First-principles data

We ran HSE06 on the (100) surface of CuInTe₂ (copper indium ditelluride) (Pmn2₁) (8.8 Å thin film) and found that its electron affinity χ is 3.9 eV.

We ran GAM on substitutional indium on the magnesium site (In_Mg) in MgLaCuGa (F4̄3m) (1-in-8 replacement) and found that its density of states within about 0.4 eV of the Fermi energy is 0.496 states/eV per atom.

We ran r²SCAN on the (101) surface of Fe₅Ir (P4/mmm) (10.7 Å thin film) and found that its vacuum work function is 4.1 eV.

We ran PBEsol on the neutral hafnium vacancy (V_Hf) in Mg₂Sc₃Hf (P4/mmm) (24 atoms/cell) and found that its density of states within about 0.4 eV of the Fermi energy is 1.156 states/eV per atom.

We ran r²SCAN on a neutral nickel-on-platinum antisite (Ni_Pt) in CoPtPdNi (I4̄m2) (32 atoms/cell) and found that its density of states within about 0.4 eV of the Fermi energy is 0.956 states/eV per atom, its spin polarisation of the electronic states near the Fermi level is -67.54 %, its net spin magnetisation per cell is 29.64 Bohr magnetons and its largest local spin magnetic moment μ_spin is 2.135 Bohr magnetons.

When Cd₃HgBeSTe₄ (Pm) is calculated with r²SCAN, the direction-averaged hole mass mh (harmonic mean) is 0.220 mₑ and the formation energy referenced to the R3m phases of Cd₄BeSTe₄ and Hg₄BeSTe₄ is -2.568 meV atom⁻¹.

When the (100) surface of ScNiSn (Pnma) (9.9 Å thin film) is calculated with LDA, the density of states within about 0.2 eV of the Fermi energy is 0.573 states/eV per atom.

We ran r2SCAN+SOC on Ta3WCr8 (P3m1) and found that its density of states within about 0.4 eV of the Fermi energy is 0.996 states/eV per atom.